Calculations on interstitial H atom in the vicinity of the a-HfO2/a-SiO2 interface (3.4 Å into the amorphous SiO2 from interface 1, bonded to 1 O at charge +1, bonded to 1 Si at charge -1) with DFT (r2SCAN) (remark: one site in one model; a metastable level in HSE06; the same calculation in HSE06 missed its lab check) yield a transition level above valence band of amorphous HfO2 (+1/0) of 4.27 eV and a transition level above valence band of amorphous HfO2 (0/-1) of 1.36 eV.
With transition-state theory on r2SCAN+rVV10, we obtain for the reaction Ti-O + CH3OH → Ti-OCH3 + H-O of one molecule with one Ti-O bond in non-crystalline TiO2 (at one 1.96 Å bond picked as typical, with the attacked Ti bonded to 6 O, and the leaving O to 3 Ti at angles of 99° and 102° to the bond) (remark: not checked against measurements; a learned potential made the glass; other bonds change too; the search is unsure in glasses with a metal; includes the molecule's move from another atom, where it may react more easily; rough, as the saddle's unstable mode wasn't resolved; the attacked bond doesn't fully break; no tunnelling or back reaction) a log10 of the rate constant in s⁻¹ (once the molecule is beside the bond, 400 °C) of -15.7 and a log10 of the rate constant in s⁻¹ (once the molecule is beside the bond, 900 °C) of -3.9.